r2SCAN+rVV10 gives the (331) surface of In3AlAs4 (space group P-43m) (remark: may be polar) a γ$_{surf}$ of 0.92 J/m^2. r2SCAN+rVV10 predicts that the (21$\bar{3}$1) surface of N$_{3}$S$_{3}$F$_{3}$ (trithiazyl trifluoride) (space group R$\bar{3}$) has a γ$_{surf}$ of 0.15 J/m^2. r2SCAN predicts that the (110) Be$_{15}$Sn$_{16}$CP$_{32}$ surface (space group P$\bar{4}$) has a γ$_{surf}$ of 0.85 J/m^2. r2SCAN+U+rVV10 gives the (10$\bar{3}$) Li$_{3}$Ni$_{5}$O$_{10}$ surface (space group P1) (remark: may be polar) a γ$_{surf}$ of 1.08 J/m^2. r2SCAN gives the (111) Dy$_{2}$Au$_{3}$Ga$_{5}$ surface (space group Cmc2$_{1}$) a γ$_{surf}$ of 1.23 J/m^2. r2SCAN predicts that the (101) Mn$_{2}$Fe surface (space group I4/mmm) has a γ$_{surf}$ of 1.98 J/m^2. r2SCAN predicts that the (01$\bar{1}$8) V$_{6}$MnGa surface (space group R$\bar{3}$m) has a γ$_{surf}$ of 2.43 J/m^2. r2SCAN+rVV10 gives the (11-26) surface of HfZr3O (space group R3) a γ$_{surf}$ of 2.07 J/m^2. r2SCAN+U+rVV10 predicts that the (20$\bar{1}$) In$_{2}$V$_{2}$O$_{7}$ surface (space group C2/m) has a γ$_{surf}$ of 1.05 J/m^2. r2SCAN gives the (21$\bar{1}$) InRuO$_{4}$ surface (space group P2$_{1}$/c) a γ$_{surf}$ of 1.36 J/m^2. r2SCAN+rVV10 predicts that the (11$\bar{2}$3) surface of CsUF$_{6}$ (cesium hexafluorouranate(V)) (space group R$\bar{3}$) (remark: perhaps lowered by a distortion) has a γ$_{surf}$ of 0.25 J/m^2. r2SCAN gives the (011) surface of TiW2Re (space group Immm) a γ$_{surf}$ of 3.57 J/m^2. r2SCAN predicts that the (112) surface of ZrRhGe (space group Pnma) has a γ$_{surf}$ of 1.85 J/m^2. r2SCAN gives the (112) ZrCuSn$_{2}$ surface (space group P4/nmm) a γ$_{surf}$ of 1.08 J/m^2. PBEsol gives the (10$\bar{1}$1) GaZr$_{4}$N$_{3}$ surface (space group P6$_{3}$/mmc) a γ$_{surf}$ of 2.07 J/m^2. PBEsol gives the (221) β-NiGa surface (non-spin-polarized) a γ$_{surf}$ of 1.51 J/m^2. r2SCAN+rVV10 gives the (110) ordered Mg$_{0.25}$Cd$_{0.5}$Zn$_{0.25}$Se surface (space group I$\bar{4}$2m) a γ$_{surf}$ of 0.53 J/m^2. r2SCAN predicts that the (001) La$_{27}$Pt$_{17}$Cu surface (space group P1) has a γ$_{surf}$ of 0.87 J/m^2. r2SCAN+rVV10 gives the (111) ScNbRu$_{2}$ surface (space group Fm$\bar{3}$m) a γ$_{surf}$ of 3.02 J/m^2. r2SCAN predicts that the (001) CuPt$_{2}$S$_{4}$ surface (space group P2/m) has a γ$_{surf}$ of 0.71 J/m^2. r2SCAN+rVV10 gives the (31$\bar{1}$) AgGa$_{15}$Ge$_{4}$Sb$_{8}$Te$_{4}$ surface (space group Cm) a γ$_{surf}$ of 0.71 J/m^2. r2SCAN gives the (100) CaPd$_{3}$As$_{2}$ surface (space group C2/m) a γ$_{surf}$ of 0.98 J/m^2. r2SCAN+rVV10 predicts that the (113) BaTl$_{2}$Sb surface (space group P4mm) has a γ$_{surf}$ of 0.59 J/m^2. r2SCAN gives the (0001) Y$_{4}$HfN$_{4}$ surface (space group R$\bar{3}$m) a γ$_{surf}$ of 1.20 J/m^2.